When ZrSSe (P3m1, No. 156) (+2.4% uniaxial strain along [11-20], other dimensions held) is calculated with optB88-vdW, the calculated energy gap is 0.63 eV. Experimentally, ZrSSe (P-3m1) has a band gap of 1.46 eV (single crystal, n-type, approximate).
When LiWO3 (Pm-3m, No. 221) is calculated with r2SCAN+D3(BJ), the atomic volume is 11.5 Å^3/atom.
When orthorhombic ZnSiN2 (Pna21) (+1.6% biaxial strain in the (010) plane) is calculated with GGA-PBEsol, the total energy per atom referenced to zero strain is 6.591 meV/atom and the mean in-plane normal stress in the tension-positive convention is 6.466 GPa.
When Mg4Sb2Se (P4/mmm, No. 123) is calculated with GGA-PBEsol, the calculated energy gap is 0.00 eV.
We ran SevenNet-0 (machine-learned potential) on MgZn2O3 (Cm, No. 8) (+2.4% biaxial strain in the (100) plane) and found that its total energy per atom referenced to zero strain is 7.696 meV/atom and its mean in-plane normal stress in the tension-positive convention is 4.142 GPa.
We ran GGA-PBE on CoRu3AgCd3 (P4mm) and found that its density is 10.03 g/cm³, its ⟨d_NN⟩ is 2.702 Å, its a-axis length is 4.025 Å, its lattice constant c is 8.245 Å and its ⟨d⟩ from the Ru site to its 12 NNs is 2.785 Å.
When MnFePtPd (P4mm, No. 99) is calculated with r2SCAN+rVV10 (remark: not the ground state), the net magnetic moment μ is 1.97 μ_B/atom.
We ran GGA-PBE on BaSrRu2O6 (Amm2, No. 38) (+0.5% uniaxial strain along [100]) and found that its a-axis length is 7.569 Å, its b-axis lattice constant is 3.277 Å, its lattice constant c is 10.44 Å, its density is 6.707 g/cm³, its ⟨d_NN⟩ is 2.133 Å and its shortest center-to-vertex distance in the O coordination polyhedron is 1.960 Å.
We ran WC on V2Ir3Cu3 (P-4m2) and found that its net magnetic moment μ is 0.18 μ_B/atom.
When Fe3CoNi8 (P2/m, No. 10) is calculated with MEAM (force field), the bulk elastic modulus is 189 GPa.
We ran GW (G₀W₀@PBE) on alpha-gallium(III) nitride (+2.4% biaxial strain in the (11-20) plane, other dimensions held) and found that its calculated energy gap is 2.31 eV. As measured, unstrained GaN (2H, P63mc) has a band gap of 3.4 eV.
We ran GGA-PBEsol on Ni2CuSn (F-43m) (at 1.5 GPa) and found that its D(E) averaged from about 0.2 eV below to about 0.2 eV above E_F is 0.540 states/eV per atom and its mean magnitude of the group velocity on the Fermi surface is 6.301 10⁵ m/s.
We ran GGA-PBEsol on In2GeSiO7 (Cm, No. 8) and found that its calculated direct band gap is 2.561 eV.
We ran PBE+D3(BJ) on a 2D slab of Hf2SSe2Te (on the lattice of Pt2SSe2Te) and found that its ⟨d_NN⟩ is 2.669 Å, its vertical distance between the top and bottom atoms is 9.389 Å and its ⟨d⟩ from the Hf site to its 6 NNs is 2.699 Å.
When LiSnO3 (P4mm, No. 99) is calculated with GGA-PBEsol, the ΔH_f is -1.33 eV atom⁻¹.
When rhombohedral CrCl3 (R-3) (-1.5% uniaxial strain along [11-20]) is calculated with r2SCAN+rVV10, the a-axis length is 5.957 Å, the lattice constant c is 17.28 Å, the density is 3.001 g/cm³, the ⟨d_NN⟩ is 2.339 Å, the shortest center-to-vertex distance in the Cl coordination polyhedron is 2.337 Å and the largest Cl–ligand distance in the first coordination shell is 2.346 Å. In experiments on unstrained CrCl3 (hexagonal), the density is 2.87 g/cm³ (298 K). In experiments on unstrained CrCl3 (rhombohedral, R-3), a = 5.942, c = 17.333 Å (single crystal, hexagonal axes, below 240 K transition, X-ray diffraction).
When Ba2ZrTiO6 (P4/mmm) (+3% uniaxial strain along [001]) is calculated with PET-OMat-S (machine-learned potential), the atomic volume is 14.4 Å^3/atom.
When fluorite-type magnesium fluoride is calculated with r²SCAN, the density is 3.468 g/cm³, the ⟨d_NN⟩ is 2.132 Å, the a-axis length is 4.923 Å and the ⟨d⟩ from the Mg site to its 8 NNs is 2.132 Å. Experimentally, MgF2 (sellaite, P42/mnm) has a density of 3.18 g/cm³.
When Ti2AlN (P63/mmc) is calculated with PBEsol+SOC, the total density of states (TDOS) at E_F is 0.501 states/eV per atom.
We ran GGA-PBE on Ag2TaNbO6 (R3, No. 146) (+2% biaxial strain in the (0001) plane) and found that its total energy per atom referenced to zero strain is 6.000 meV/atom and its mean in-plane normal stress in the tension-positive convention is 3.932 GPa.
We ran PBE+D3(BJ) on GaB3N2As2 (Imm2, No. 44) and found that its atomic volume is 15.5 Å^3/atom.
We ran GLLB-SC on InAlSb2 (P3m1) (+1% uniaxial strain along [11-20]) and found that its directionally averaged hole effective mass (harmonic mean) is 0.130 m₀.
When BaSrNBr (R3m, No. 160) is calculated with GGA-PBE, the electron effective mass m* is 0.58 m₀.
We ran LDA on GaBN2 (P-62m, No. 189) (at 0.5 GPa) and found that its directionally averaged hole effective mass (harmonic mean) is 1.094 m₀.